Simulation summary

Compound	Symmetry	System	Method	Formation energy E_f [eV]
Pt5NiGeSi2	C2	neutral Si-on-Ge antisite, 36-atom cell, from the pure elements	MACE-MPA-0 (machine-learned potential)	-0.94